InYPd5AsP (P4mm) by rSCAN → density of states N(E) averaged over approximately EF ± 0.2 eV 0.397 states/eV per atom